Within TASK, Nb3VO10 in Pm (remark: doubtful) is found to have an electron effective mass m* of 2.47 m_0.
Within PBEsol, In5GaAlP7 in R3m (-2.4% biaxial strain in the (0001) plane) is found to have an electron effective mass m* of 0.09 m_0.
Within HISS, Ga2Al2As3Sb in P3m1 is found to have an electron effective mass m* of 0.12 m_0.
Within GLLB-SC, Bi2Te3 in P-3m1 (-1% biaxial strain in the (0001) plane) is found to have an electron effective mass m* of 0.15 m_0. In the lab, unstrained Bi2Te3 (tetradymite, R-3m) shows an electron mass of 0.58 m_e (density-of-states).
Within HSE06, CsBe4As3 in P4/mmm is found to have an electron effective mass m* of 0.35 m_0.
Within r2SCAN, HfO2 in Pmn21 (+2.25% shear strain between [100] and [010]) is found to have an electron effective mass m* of 1.09 m_0.
Within PBEsol, CaBNO5 in P3121 is found to have an electron effective mass m* of 1.74 m_0.
Within mTASK, Be2Zn3Te5 in R3m is found to have an electron effective mass m* of 0.29 m_0.
21R-SiC (+6.75% shear strain between [1-100] and [0001]) was studied in PBEsol (remark: doubtful), where its electron effective mass m* equals 0.44 m_0. In the lab, unstrained SiC (phase not stated) shows an electron mass of 0.6 m_e (mean value).
Within HSE06+D3, C10H14O4Pt in P-1 (-1.6% biaxial strain in the (001) plane) is found to have an electron effective mass m* of 2.21 m_0.
Within HLE16, Cs2TeCl2Br4 in I4/mmm is found to have an electron effective mass m* of 1.05 m_0.
Within PBEsol, calcium ferrite-type CaAl2O4 in Pnma (at 16 GPa) is found to have an electron effective mass m* of 0.79 m_0.
Within rev-vdW-DF2, Zn4SbP3Cl4 in Cm is found to have an electron effective mass m* of 0.29 m_0.
monoclinic Ag2CO3 (-1% uniaxial strain along [001]) was studied in PBEsol (remark: doubtful: it relaxed to a cell whose proportions differ from the given one's by over 8%), where its electron effective mass m* equals 0.77 m_0.
Within MGGAC, AgBiOSe in P4/nmm is found to have an electron effective mass m* of 0.22 m_0.
Within PBEsol, Mg2Pb3S3Se2 in Imm2 (at 4 GPa) is found to have an electron effective mass m* of 0.24 m_0.
RbGaBr6 in P1 was studied in WC (remark: doubtful), where its electron effective mass m* equals 2.16 m_0.
BaAl2Hf2O8 in P-3 was studied in LAK, where its electron effective mass m* equals 0.50 m_0.
Within r2SCAN+D3(BJ), C30H18 in C2/c (at 4 GPa) is found to have an electron effective mass m* of 0.83 m_0.
Within r2SCAN+D3(BJ), TiS3 in P21/m (+3% shear strain between [010] and [001]) is found to have an electron effective mass m* of 0.86 m_0.
CdGa4Sb4Se in R3m was studied in mBEEF (remark: doubtful: the gap is so narrow that the bands may be inverted), where its electron effective mass m* equals 0.02 m_0.
AgHgSI in Pmma (+1.6% biaxial strain in the (001) plane) was studied in WC, where its electron effective mass m* equals 0.24 m_0.
ScInS2 in P63/mmc (+0.5% biaxial strain in the (10-10) plane) was studied in PBEsol (remark: doubtful: the gap is so narrow that the bands may be inverted), where its electron effective mass m* equals 0.39 m_0.
Within SCAN, Cs2PbF2Cl4 in I4/mmm is found to have an electron effective mass m* of 0.80 m_0.